First-principles data

one Pt adatom at the triangular-microfaceted B step of the Au(111) surface by RPBE (remark: the same calculation in r2SCAN+rVV10 missed its lab check on metal adatoms; the adatom is metastable, as it's lower once it enters or rearranges the surface) => adsorption energy at the step's foot, from the free atom (negative if bound) -3.871 eV
single Sn adatom at a close-packed step of fcc Co(100) by r2SCAN+rVV10 (remark: this method missed its lab check on metal adatoms) => adsorption energy at the step's foot, from the free atom (negative if bound) -4.889 eV
one W adatom at the triangular-microfaceted B step of the Ru(0001) surface by RPBE (remark: the same calculation in r2SCAN+rVV10 missed its lab check on metal adatoms; the adatom is metastable, as it's lower once it enters or rearranges the surface) => adsorption energy at the step's foot, from the free atom (negative if bound) -6.729 eV
single Ti adatom at a close-packed step on the Rh(100) surface by DFT (PBEsol) (remark: the same calculation in r2SCAN+rVV10 missed its lab check on metal adatoms) => adsorption energy at the step's foot, from the free atom (negative if bound) -8.029 eV
single Cu adatom at a close-packed step on the V(110) surface by r2SCAN+rVV10 (remark: this method missed its lab check on metal adatoms) => adsorption energy at the step's foot, from the free atom (negative if bound) -4.161 eV